DFT results

WC gives PtTe [P42/mmc] a mean density of states in a window of roughly ±0.2 eV centred on E_F of 0.148 states/eV per atom and an average v_F of 3.609 10⁵ m/s.
WC gives Ca2BiNbO6 [P4/mmm] (remark: doubtful) a mean density of states in a window of roughly ±0.2 eV centred on E_F of 0.148 states/eV per atom.
LDA gives MoSi3C4 [P3m1] (+1.5% shear deformation between [11-20] and [1-100]) a mean density of states in a window of roughly ±0.2 eV centred on E_F of 0.257 states/eV per atom.
PBEsol predicts that MnFe2Co [C2/m] has a mean density of states in a window of roughly ±0.2 eV centred on E_F of 1.054 states/eV per atom, a spin polarization around the Fermi energy of 41.09 % and a largest on-site spin moment of 2.539 μB.
PBE+D3(BJ) gives 3R-TaS2 [R3m] a mean density of states in a window of roughly ±0.2 eV centred on E_F of 0.735 states/eV per atom and an average v_F of 2.768 10⁵ m/s.
WC predicts that CrTiCN [R3m] (+1% equibiaxial strain in (0001)) (remark: not the ground state) has a mean density of states in a window of roughly ±0.2 eV centred on E_F of 0.692 states/eV per atom, an average v_F of 2.626 10⁵ m/s, a spin polarization around the Fermi energy of 42.76 % and a largest on-site spin moment of 1.696 μB.
rev-vdW-DF2 gives Ti3VC4 [Pm-3m] a mean density of states in a window of roughly ±0.2 eV centred on E_F of 0.313 states/eV per atom.
r2SCAN+rVV10 gives Ir2CoPtAl4 [Cmmm] a mean density of states in a window of roughly ±0.2 eV centred on E_F of 0.211 states/eV per atom, a spin polarization around the Fermi energy of 41.58 % and a largest on-site spin moment of 1.243 μB.
WC gives AgCuPdSn [Pm] a mean density of states in a window of roughly ±0.2 eV centred on E_F of 0.366 states/eV per atom.
r²SCAN gives stannite-type copper cobalt tin selenide (-1.2% equibiaxial strain in (110)) a mean density of states in a window of roughly ±0.2 eV centred on E_F of 0.167 states/eV per atom, a spin polarization around the Fermi energy of 0.00 % and a largest on-site spin moment of 2.184 μB.
r2SCAN+rVV10 gives Ru2PtNi [P4/mmm] (uniaxial strain ∥ [100]: -1.2%) a mean density of states in a window of roughly ±0.2 eV centred on E_F of 1.579 states/eV per atom and an average v_F of 3.173 10⁵ m/s.
r2SCAN+rVV10 predicts that NbPtTe4 [P2/m] has a mean density of states in a window of roughly ±0.2 eV centred on E_F of 0.604 states/eV per atom.
PBEsol gives Ga3AsSb2 [P3m1] (on the lattice of In3AsSb2) (remark: doubtful) a mean density of states in a window of roughly ±0.2 eV centred on E_F of 0.078 states/eV per atom.
PBEsol predicts that a 2D sheet of MoVS3Te (+1.2% equibiaxial in-plane strain) has a mean density of states in a window of roughly ±0.2 eV centred on E_F of 0.605 states/eV per atom, a largest on-site spin moment of 0.000 μB, a strain-induced change in total energy of 2.770 meV atom⁻¹ and a mean in-plane 2D stress (positive = tensile) of 1.376 N/m.
LDA predicts that CaTl2Si2 [P4mm] (at the lattice parameters of CaIn2Si2) (remark: doubtful: the k-mesh, or the interpolation on it, may be too coarse) has a mean density of states in a window of roughly ±0.2 eV centred on E_F of 0.184 states/eV per atom.
LDA predicts that In2PSb [Cm] has a mean density of states in a window of roughly ±0.2 eV centred on E_F of 0.412 states/eV per atom.